Calculated properties

Compound; Space group; Case; Theory; Electronic density of states near the Fermi level (within about 0.4 eV) [states/eV per atom]
orthorhombic Y3MoC3; Cmcm; neutral C vacancy (site 2 of 2), 28-atom host supercell; r2SCAN+SOC; 0.527
hexagonal LaPdGa; P-62m; -; MS1; 0.596